Computed values

Compound; Symmetry; Functional; Calculated band gap [eV]
orthorhombic GeTaCSn; #25; AM05; 0.00